First-principles data

Compound	Case	Method	Remark	Stable charge across the gap of monolayer MoS2 [e]
H interstitial near the amorphous Al2O3/monolayer MoS2 interface	0.1 Å into the monolayer MoS2 from interface 2, bonded to 1 O at charge +1, bonded to 1 Al at charge -1	HSE06+D3(BJ)	one site in one model; shallow levels aren't counted; includes a wider rearrangement of the stack; its depth differs with its charge	1
O dangling bond (backed by two Hf) with Cl in place of the O near the interface of amorphous HfO2 on monolayer MoS2	1.2 Å into the amorphous HfO2 from interface 2	HISS	one site in one model; shallow levels aren't counted	0.00